First-principles data

PBE0-D3(BJ)//ωB97X-D3(BJ) (ωB97X-V for some structures) run on gas-phase ligand exchange W((CH3)3CN)2(N(CH3)2)2 + AlH3 → WH((CH3)3CN)2(N(CH3)2) + AlH2(N(CH3)2) (remark: not checked against measurements) finished: relative enthalpy ΔH of the singlet TS in step 2 of 2 at 298 K (separated reactants as zero) = -103.2 kJ/mol
PW6B95-D3(BJ)//ωB97X-D3(BJ) run on the gas-phase addition Ta((CH3)3CN)(N(CH3)2)3 + SiH2Cl2 → Ta(SiH2ClNC(CH3)3)(N(CH3)2)3Cl (remark: not checked against measurements) finished: relative enthalpy ΔH of the singlet TS in step 1 of 2 at 298 K (separated reactants as zero) = -9.9 kJ/mol
ωB97M-V//ωB97X-D3(BJ) run on gas-phase ligand exchange Ti(N(CH3)2)2Cl2 + SiH2Cl2 → Ti(N(CH3)2)Cl3 + SiH2ClN(CH3)2 (remark: not checked against measurements; a lower saddle may exist) finished: relative enthalpy ΔH of the singlet TS in step 2 of 2 at 298 K (separated reactants as zero) = 12.5 kJ/mol
ωB97M-V//ωB97X-D3(BJ) run on the gas-phase ligand exchange Ta(N(CH3)2)5 + SiH2Cl2 → Ta(N(CH3)2)4Cl + SiH2ClN(CH3)2 (remark: not checked against measurements) finished: relative enthalpy ΔH of the singlet TS in step 1 of 2 at 298 K (separated reactants as zero) = 3.6 kJ/mol
PW6B95-D3(BJ)//ωB97X-D3(BJ) run on gas-phase reaction Ta(OH)₃Br₂ + H₂O → Ta(OH)₄Br + HBr (remark: the same calculation in ωB97M-V missed its lab check on activation energies) finished: relative enthalpy ΔH of the singlet TS in step 1 of 2 at 298 K (separated reactants as zero) = -9.8 kJ/mol
r2SCAN-D4//ωB97X-D3(BJ) run on the gas-phase ligand exchange Rh(acac)(cod) + AlCl3 → Rh(cod)Cl + Al(acac)Cl2, acac: acetylacetonate, cod: 1,5-cyclooctadiene (remark: not checked against measurements; a lower saddle may exist; a far lower saddle may exist) finished: relative enthalpy ΔH of the singlet TS in step 1 of 2 at 298 K (separated reactants as zero) = -34.1 kJ/mol
ωB97M-V//ωB97X-D3(BJ) run on the gas-phase reaction Ru(C2H5)Cp(CO)2 + Si(OH)(OSiH3)3 → Ru(OSi(OSiH3)3)Cp(CO)2 + C2H6, second reactant: a molecular model of a lone silanol; surface modeled: silica (remark: not checked against measurements; a lower saddle may exist) finished: relative enthalpy ΔH of the singlet TS in step 2 of 2 at 298 K (separated reactants as zero) = 113.5 kJ/mol
ωB97M-V//ωB97X-D3(BJ) run on gas-phase ligand exchange Ni(dmap)2 + Si2H6 → NiH(dmap) + CH3N(CH3)CH2CH(CH3)OSiH2SiH3, dmap: 1-dimethylamino-2-propoxide (remark: not checked against measurements) finished: enthalpy of the transition state at 298 K relative to the separated reactants for step 1 of 2 on the triplet pathway = 6.6 kJ/mol